At the PBEsol level, GaNi2Zr2Sb [I-42d] (remark: doubtful) shows a hole mass (harmonic mean over directions) of 0.730 m_e.
According to HSE06, V2TiCaO8 [I-4m2] (on the lattice of CaZrV2O8) has a calculated band gap of 2.94 eV.